monoclinic HfO2 (space group P21/c), Al on Hf's site, charge +1, spin 1, about C1 symmetry, nucleus: Hf with 7 O at 2.01 to 2.29 Å, 4.08 Å from the atom with the most spin by PBEsol on HSE06 geometries (remark: a lower, rearranged state exists; the isotropic part lacks core polarization) => isotropic hyperfine coupling constant of ¹⁷⁷Hf -7.29 MHz, ¹⁷⁷Hf dipolar HFC A_dip (A∥ = A_iso + 2A_dip) 0.05 MHz
gaseous SrBr, name: strontium monobromide by ωB97M-V//ωB97X-D3(BJ) => weight of Sr-centered 5s orbitals in the vertical-ionization hole orbital 85 %, fraction of the orbital vacated by vertical ionization not spanned by the occupied free-atom shells 10 %, RMS radius of the orbital vacated by vertical ionization 2.4 Å
Ru(0001) slab with H adatoms in threefold fcc sites at full monolayer coverage, C atom (in C6H19N2Si, which has no bond to the surface; bonded to 3 H and Si; C-Si 1.87 Å) of reacted SiMe2(NMe2)2 (turned into C6H19N2Si (with H from the slab, with no bond to the surface)), coverage 0.99 per nm² by PBEsol ΔSCF on r2SCAN+rVV10 geometries (remark: its lab check passed, but had no case like this; other products may be lower; a charge-transfer final state, so the main line may lie higher) => Fermi-referenced C 1s XPS binding energy calibrated to a single measured peak 286.18 eV
polar orthorhombic (Pca21) HfO2 with La on 6.25% of the cation sites and Ta on 6.25% of the cation sites, stress-free, one quasi-random Hf28La2Ta2O64 cell by DFT (r2SCAN) (remark: not checked against measurements) => isotropic aggregate bulk modulus, (KV + KR)/2 206 GPa, shear modulus G (VRH) 107 GPa
second transition state in the aqueous cleavage of the Si-N bond of Si(OH)F2-NHSiH3 (a cluster model of silicon nitride) by F⁻, 3 further explicit waters, etchant at 1 mol/L, associative path; at this point: 2 H transfers by ωB97M-V/SMD//B3LYP-D4 => Wiberg bond index of the Si–N bond to the leaving group 0.59, IAO partial charge of the central Si 1.92 e, leaving N atom charge (IAO) -1.09 e
gallium nitride, Mg-on-Ga substitution complexed with a vacancy on the N sublattice (Mg_Ga–V_N), charge +1, spin 1/2, about Cs symmetry, nucleus: Ga with 4 N at 1.93 to 2.00 Å, 6.25 Å from the atom with the most spin by DD-PBE0 on HSE06 geometries (remark: this charge is never the stable one; rough, as it's sensitive to the k-mesh; the isotropic part lacks core polarization) => A_iso(⁶⁹Ga) 26.0 MHz, ⁶⁹Ga anisotropic hyperfine parameter b (A∥ = a + 2b) 1.40 MHz
the reaction CH2NH2* → CHNH2* + H* on Si-terminated NbSi2(10-12) by harmonic transition-state theory on rev-vdW-DF2 (remark: this method missed its lab check on barriers; the surface itself rearranges) => log10 of the rate constant of the forward reaction in s⁻¹ at 200 °C 2.8, log10 of the rate constant of the forward reaction in s⁻¹ at 300 °C 4.6, log10 of the rate constant of the forward reaction in s⁻¹ at 400 °C 5.9, common logarithm of the rate constant of the back reaction in s⁻¹ per site, at 300 °C and unit coverages 5.5
Ni-for-Mo substitution in a freestanding 2H-phase MoTe2 monolayer by hybrid DFT (HSE06) (remark: such values missed their lab check) => acceptor ionization energy (−/0) 0.87 eV, transition level ε(−/0) measured down from the CBM 0.70 eV, charge-state transition energy E(0/-1) on the absolute vacuum scale -4.35 eV
amorphous Al2O3 surface with an OH density of 7.2 nm⁻², reaction [C6H5N]H* + MoO2Br2 → [C6H5N]MoO2Br* + HBr at a full inhibitor layer of aniline (bound by aniline + OH* → C6H6N* + H2O; 4.5 per nm²), less one molecule per cell,, 1.11 nm² cell, gas at 10 Pa by transition-state theory on rev-vdW-DF2//r2SCAN+rVV10 (remark: not checked against measurements; one patch of a glass that a learned potential made; the slab has a lower form; with estimated vibrations) => log10(r_net / s⁻¹) per site at 250 °C, competing reactions neglected -5.9, log10(r_net / s⁻¹) per site at 400 °C, competing reactions neglected -4.8, log10(r_net / s⁻¹) per site at 550 °C, competing reactions neglected -4.1
NH2/NH-terminated amorphous Si3N4 (4.3 NH2/nm², 4.3 NH/nm²), inhibitor layer of ethanol (bound by EtOH → C2H5O* + H*, opening a bond of the surface), 1.16 nm² cell, 0.9 molecules per nm² by r2SCAN+rVV10 (remark: one patch of a glass that a learned potential made; sensitive to the site; the slab has a lower form; this layer may not form) => E_HOMO − E_vac of the slab -4.62 eV, vacuum-referenced conduction band minimum (CBM) of the slab -0.74 eV
gas-phase dissociation AlF3(SMe2) → AlF3 + Me2S by CCSD(T)//ωB97X-D3(BJ) (remark: not checked against measurements) => bond dissociation energy at 0 K 1.25 eV
methylated amorphous SiO2 (a model of SiOCH), with 2.8 Si-CH3 and 1.4 OH per nm², reaction [C2H3O2]* + Ru(EtCp)2 → EtCp* + [C2H3O2]Ru(EtCp) (Ru(EtCp)2 = bis(ethylcyclopentadienyl)ruthenium) at a full inhibitor layer of acetic acid (bound by AcOH + OH* → C2H3O2* + H2O; 0.7 per nm²), 1.45 nm² cell by ωB97M-V//r2SCAN+rVV10 (remark: not checked against measurements; a higher saddle may lie on the way; from a constrained structure, not a true saddle; one patch of a glass that a learned potential made; the slab may have a lower form) => TS energy relative to separated reactants 2.54 eV, activation barrier relative to the adsorbed state 3.33 eV
amorphous In-Ga-Zn-O (In:Ga:Zn = 1:1:2), O atom (bonded to 4 Zn; 3.98 Å from the defect) at an O vacancy holding two H (charge +2; as one H on metal and a hydroxyl; the missing O was bonded to 2 In and 2 Zn; nearest metals In at 2.0 Å, Zn at 2.5 Å, In at 2.8 Å, Zn at 3.1 Å and Zn at 3.5 Å) by DFT (r2SCAN) (remark: such values missed their lab check; a learned potential made the glass) => ¹⁷O QCC (C_Q) 1.91 MHz, electric field gradient asymmetry parameter 0.67
silicon, B substitutional complexed with an In substitutional (B_Si–In_Si), in its lowest form at each charge by hybrid DFT (HSE06) (remark: the spin is unsure) => (0/-1) charge transition level above the VBM at -1.5% hydrostatic volume change 0.231 eV, (0/-1) charge transition level above the VBM at +1.5% hydrostatic volume change 0.265 eV, charge transition level ε(0/-1) relative to the VBM at -2% biaxial strain in the (001) plane, most favorable defect orientation 0.167 eV, charge transition level ε(0/-1) relative to the VBM at +2% biaxial strain in the (001) plane, most favorable defect orientation 0.131 eV, thermodynamic transition level (0/-1) relative to the valence band maximum, uniaxial stress along [110] giving -1% strain, energetically preferred orientation 0.193 eV, thermodynamic transition level (0/-1) relative to the valence band maximum, uniaxial stress along [110] giving +1% strain, energetically preferred orientation 0.229 eV
IGZO (space group No. 10), Al-on-Ga substitution complexed with interstitial F (Al_Ga–F_i), Ga and Zn ordered in rows, charge +2, spin 3/2, about C1 symmetry, nucleus: Al with 5 O at 1.82 to 1.96 Å and 1 F at 1.84 Å, part of the defect, 1.96 Å from the atom with the most spin by r2SCAN on HSE06 geometries => ²⁷Al CQ 6.53 MHz, Voronoi spin population of the atom -0.008 electrons
thermal ALD of IrSi on Si-terminated IrSi(011) (b < a < c) using Ir(Me-amd)(CO)2 followed by SiH4, doses: 10 Pa for 2 s then 100 Pa for 10 s, with 5 s purges, Me-amd: N,N'-dimethylacetamidinate by a mean-field microkinetic model on rev-vdW-DF2 (worse than guessing on published processes) (remark: this model missed its lab check; growth from the precursor alone may be false; the precursor already loosens a ligand as it lands; the model has no sink for the precursor's carbon, so any that stays limits growth; unlimited, CVD-like growth from an endless supply of gas, off the film's composition, with solid C favoured) => net growth per cycle (GPC) of Ir at 300 °C 120 atoms/nm², net growth per cycle (GPC) of Si at 300 °C 200 atoms/nm², net growth per cycle (GPC) of Ir at 400 °C 3200 atoms/nm², net growth per cycle (GPC) of Si at 400 °C 5300 atoms/nm²
oxygen vacancy near the SiO2/Si(001) interface, 5.9 Å into the amorphous SiO2 from interface 1, total charge 0, reaction: Si-Si + HF → Si-F + H-Si by DFT (r2SCAN) (remark: one path at one site in one model; only H's modes are counted; not checked against measurements) => change in forward barrier height due to zero-point energy, for hydrogen -0.131 eV, zero-point energy of the transition state minus that of the reactant state, with deuterium -0.092 eV, zero-point contribution to the barrier of the back reaction with hydrogen -0.097 eV, ZPE correction to the reverse activation energy (D) -0.069 eV, zero-point energy contribution to ΔE of reaction, with hydrogen -0.033 eV, zero-point vibrational energy (ZPVE) correction to the energy of reaction, deuterium case -0.024 eV
ZrO2:(Gd,Nb) in the polar Pca2₁ phase, on 3.12% and 3.12% of cation sites respectively, stress-free, one quasi-random Zr30GdNbO64 cell by DFT-PBEsol (remark: not checked against measurements) => a-axis lattice constant 5.263 Å, b 5.057 Å, unit-cell parameter c 5.078 Å
Ni/NiSi2(111) adlayer system with atomic Ni on the Si termination, 1.15 nm² cell by r2SCAN+rVV10//rev-vdW-DF2 (remark: not checked against measurements; the surface itself rearranges; may include the slab's own magnetism) => average formation energy per adsorbate at a coverage of 18.2 nm⁻², relative to bulk Ni -0.08 eV
AuAl2 (space group Fm-3m), stoichiometric crystal by PBEsol + transition-state theory with r2SCAN vibrations (remark: the same calculation in r2SCAN missed its lab check on diffusion in compounds; a lower path may exist) => activation energy for net-transport (not tracer) diffusion of Al at 300 °C 2.40 eV, base-10 logarithm of the net-transport diffusion coefficient of aluminum, as distinct from its tracer value, in cm²/s at 100 °C -33.4, base-10 logarithm of the net-transport diffusion coefficient of aluminum, as distinct from its tracer value, in cm²/s at 300 °C -22.2, base-10 logarithm of the net-transport diffusion coefficient of aluminum, as distinct from its tracer value, in cm²/s at 400 °C -19.0
Al(CH3CH(CH2)CH3)3I adsorbed on the Al-terminated Al3Ta(110) surface by r2SCAN+rVV10//rev-vdW-DF2 (remark: the same calculation in rev-vdW-DF2 missed its lab check) => formation energy ΔEf with respect to solid aluminum and gaseous CH4, HI and H2 5.78 eV
alpha-antimony(III) telluride, interstitial Ta (Ta_i) by r2SCAN+rVV10 (remark: this charge state isn't settled) => Ta–Te nearest-neighbour bond length for charge +1 2.55 Å
isolated Cu⁰–Pt⁰ atom pair, lowest electronic state found, head-on collision, by centre-of-mass energy by scalar-relativistic Hartree-Fock (remark: not checked against measurements) => r_min(E = 300 eV) 0.877 Å, r_min(E = 1000 eV) 0.658 Å, r_min(E = 3000 eV) 0.4849 Å
gaseous SiFCl3, name: trichlorofluorosilane by binary-encounter-Bethe (BEB) theory on Hartree-Fock orbitals with an ωB97M-V threshold (remark: not checked against measurements) => Maxwellian electron-impact ionization rate coefficient at Te = 2 eV 9.8e-17 m³/s, Maxwellian electron-impact ionization rate coefficient at Te = 3 eV 1.2e-15 m³/s, Maxwellian electron-impact ionization rate coefficient at Te = 5 eV 1.1e-14 m³/s, Maxwellian electron-impact ionization rate coefficient at Te = 10 eV 6.8e-14 m³/s